Formula, Symmetry, Case, Theory, Remark, Result
rutile TiO2 with 1 Ge for Ti in 8 formula units, -, "(101) film clamped to the lattice of RuO2, space group P-1, the ideal rutile cell's axes", DFT (PBEsol), the same calculation in PBEsol on the r2SCAN+rVV10 structure missed its lab check, ion-clamped dielectric constant in the a direction 6.96; bb component of the electronic dielectric tensor 6.76; c-axis electronic dielectric constant 8.13
TaRh2, Pnma, "r2SCAN structure, axes b < a < c", LAK, -, ballistic conductance per unit area across the (111) plane 0.292 ×10¹⁵ S/m²
vacant O site near the amorphous HfO2/monolayer WS2 interface, -, "HfO2 (amorphous), 6.1 Å in from interface 1, site with hafnium coordination 3, μe at the valence band top of WS2 (monolayer), energy referred to O2 molecules", r²SCAN+rVV10, one site in one model; includes a wider rearrangement of the stack; not converged with the cell's size; a lower structure may be missing; not checked against measurements, ΔHf (q = +2) 2.04 eV
non-crystalline In–Ga–Zn oxide with [In]:[Ga]:[Zn] = 3:1:2, -, "Zn atom (bonded to 5 O; to 4 O without the defect; 2.76 Å from the defect) at an O vacancy (charge +2; the missing O was bonded to 3 In and 1 Zn; nearest metals In at 2.4 Å, In at 2.5 Å, In at 2.6 Å, Zn at 2.8 Å and In at 3.5 Å)", r2SCAN meta-GGA, such values missed their lab check; a learned potential made the glass, ⁶⁷Zn quadrupolar coupling constant C_Q -21.6 MHz; EFG asymmetry parameter η 0.50